formula, symmetry, case, functional, remark, E_f [eV]
Sr-Pd-Au-Ga compound Sr2Pd4AuGa3, P-4m2, "V_Pd⁰ (site 1 of 3), 30-atom cell, μi = μi(pure element)", DFT-PBEsol, -, 1.44
NbMo2ReS8, Pmm2, "neutral Mo interstitial, 24-atom cell, from the pure elements", rVV10, "doubtful: the cells may differ in a second way, such as a distortion that only some of them made, so their differences needn't come from the stated change", 0.69
Sr2MgZnBi4, C2, "neutral Zn-on-Mg antisite, 32-atom cell, from the pure elements", BEEF-vdW, doubtful: it includes the strain energy of another functional's geometry, 0.62
MgCd4Se2Te3, Cm, "Se_Te⁰ (next to 3 Cd and 1 Mg), 30-atom cell, μi = μi(pure element)", PET-OMat-S (machine-learned potential), -, -0.38
CsInVCl6 (cesium indium vanadium chloride), P312, "Va_Cl⁰, 27-atom cell, μi = μi(pure element)", DFT-PBEsol, not the ground state, 2.54
Y6As2PTe3, P-1, "V_Y⁰ (next to 2 As, 1 P and 3 Te), 36-atom cell, μi = μi(pure element)", DFT-PBEsol, -, 2.99
Ba2TaO4, I4/mmm, "neutral Ta vacancy, 35-atom cell, from the pure elements", MACE-MPA-0 (machine-learned potential), -, -0.74
Mn-Au-Al compound MnAu2Al, P4/mmm, "V_Mn⁰, 32-atom cell, μi = μi(pure element)", DFT-PBEsol, not the ground state, 0.06